Within r2SCAN meta-GGA, an isolated 1.48 nm thick (0001) slab of vanadium disilicide (VSi₂) (P6₂22) (number of atomic layers N = 7) (remark: magnetic here, unlike the bulk, perhaps spuriously) is found to have a largest local magnetic moment on any atom of 1.39 μB, a lowest site magnetic moment (largest moment taken as positive) of -0.02 μB and a net magnetic moment per 21-atom cell (sum of atomic moments) of 3.58 μB.

Within RPBE on rescaled r²SCAN geometries, a freestanding 0.61-nm-diameter nanowire oriented along the [100] direction of Ru₂Si (Pnma) (wire stoichiometry Ru₈Si₄, 12 atoms in the 1D unit cell) (remark: functionals differ widely on its moments) is found to have a largest local magnetic moment on any atom of 0.79 μB, a lowest site magnetic moment (largest moment taken as positive) of -0.79 μB and a net magnetic moment per 12-atom cell (sum of atomic moments) of 0.01 μB.